First-principles data

At the r²SCAN0 level, Rb$_{2}$SiH$_{6}$ (Fm$\bar{3}$m, no. 225) shows a calculated band gap E$_{g}$ of 4.2 eV.
At the DFT-r2SCAN level, Nb$_{2}$MnIr$_{3}$ (Cmmm, no. 65) (spin-parallel state) shows a density of electronic states g(E) within roughly 0.4 eV on either side of the Fermi level of 0.597 states/eV per atom, a spin polarization around the Fermi energy of -32.23 % and a maximum site-projected spin moment of 3.311 μB.
According to DFT-r2SCAN, ZnBi$_{2}$ (P$\bar{3}$m1, no. 164) (under +1.8% shear between [1$\bar{1}$00] and [0001]) (remark: doubtful) has an E$_{strained}$ − E$_{unstrained}$ of -9.226 meV per atom.
According to DFT-r2SCAN, SrNiPdSn (P$\bar{6}$m2, no. 187) has a density of electronic states g(E) within roughly 0.2 eV on either side of the Fermi level of 0.571 states/eV per atom.
According to r²SCAN+rVV10, Zr3C (P6322) has a heat of formation of -0.5 eV/atom.
At the DFT (LDA) level, cyanobenzene (Pc, no. 7) shows a calculated direct gap E$_{g}$,dir of 3.449 eV.
According to DFT (LDA), CaH$_{2}$S$_{2}$ (P$\bar{3}$m1, no. 164) (remark: doubtful: it includes the strain energy of another functional's geometry) has a heat of formation of -1.0 eV/atom.
According to DFT-HSE06, tetragonal yttrium dicarbide (I4/mmm, no. 139) (under +5.4% shear between [100] and [001]) has a density of electronic states g(E) within roughly 0.2 eV on either side of the Fermi level of 0.220 states/eV per atom, an average electron speed at the Fermi level of 10.49 10⁵ m/s, an E$_{strained}$ − E$_{unstrained}$ of 2.553 meV per atom and a σ$_{shear}$ of 1.062 GPa.
At the DFT-PBEsol level, BaLaTi$_{2}$N$_{5}$ (P4/mmm, no. 123) (+0.5% [001] uniaxial strain) shows a density of electronic states g(E) within roughly 0.2 eV on either side of the Fermi level of 0.604 states/eV per atom, an E$_{strained}$ − E$_{unstrained}$ of 0.100 meV per atom and a uniaxial stress (+ tensile, − compressive) of 0.904 GPa.
According to PET-OMat-S (machine-learned potential), MnPtCo$_{4}$ (Cmmm, no. 65) has a heat of formation of -0.1 eV/atom.
At the DFT-r2SCAN level, KU$_{2}$Te$_{6}$ (Immm, no. 71) shows a net magnetization of 0.5 μB per atom.
According to DFT-PBEsol, HfCr3N2 (P4mm) (remark: doubtful) has a B$_{0}$ of 234 GPa.
At the DFT-PBEsol level, MgCd3O4 (Pmmm) shows an average volume per atom of 12 A^3/atom.
According to DFT-r2SCAN, Ni$_{2}$SnSb (P$\bar{6}$m2, no. 187) (+2.25% isotropic strain within the (11$\bar{2}$0) plane) has an ε$_{zz}$ (z normal to the (11$\bar{2}$0) plane) of -2.333 %.
At the MACE-MPA-0 (machine-learned potential) level, Hf3PtSe7Te (P3m1) (remark: doubtful: it includes the strain energy of another functional's geometry) shows a heat of formation of -1.1 eV/atom.
At the PET-OMat-S (machine-learned potential) level, Zr$_{3}$NbAl$_{2}$C$_{2}$ (P3m1, no. 156) shows an arithmetic mean of the Voigt and Reuss shear moduli of 89.67 GPa, a VRH Young's modulus of 218.4 GPa, a C11 of 250.0 GPa, a C12 of 73.20 GPa, a C13 of 68.35 GPa and a C33 of 242.2 GPa.
According to LAK, B2 ruthenium aluminide (Pm$\bar{3}$m, no. 221) ((110) biaxial strain, ε$_{∥}$ = +1.6%, ε$_{⊥}$ = 0) has a density of electronic states g(E) within roughly 0.2 eV on either side of the Fermi level of 0.801 states/eV per atom, an average electron speed at the Fermi level of 5.525 10⁵ m/s, an E$_{strained}$ − E$_{unstrained}$ of 7.466 meV per atom and an average in-plane stress (tensile positive) of 7.053 GPa.
At the DFT-r2SCAN level, NiAg$_{5}$ (Cmmm, no. 65) shows a volumetric mass density of 10.27 g/cm^3, a mean nearest-neighbour distance of 2.779 angstrom, an a-axis length of 4.050 angstrom, a b lattice parameter of 11.97 angstrom, a lattice constant c of 3.991 angstrom and a ⟨d⟩ from the Ni site to its 12 NNs of 2.808 angstrom.
According to BEEF-vdW, zinc dibromide (P$\bar{3}$m1, no. 164) has a B$_{0}$ of 18 GPa.
According to PET-OMAD-S (machine-learned potential), Pb$_{4}$SnSTe$_{4}$ (R$\bar{3}$m, no. 166) has a C44 of 41.70 GPa, a Hill-averaged Poisson ratio of 0.289, a longitudinal sound speed in the polycrystalline material of 2.972 km/s, a transverse elastic wave velocity in the polycrystal of 1.619 km/s and a θ$_{D}$ from the mean sound velocity of 170.6 K.
At the PET-OMat-S+D3(BJ) (machine-learned potential) level, CdZn5S6 (R3) (+1.5% uniaxial strain along [11-20]) shows an average volume per atom of 20 A^3/atom.
At the DFT-PBEsol level, V$_{7}$Rh$_{6}$ (R$\bar{3}$m, no. 166) shows a heat of formation of -0.2 eV/atom.
At the DD-r²SCANH level, LuSeCl (Pmmn, no. 59) shows a calculated band gap E$_{g}$ of 3.7 eV.
At the BLYP level, Ga$_{4}$Al$_{4}$P$_{5}$As$_{3}$ (Pmm2, no. 25) (at 2 gigapascals) shows a calculated direct gap E$_{g}$,dir of 1.547 eV.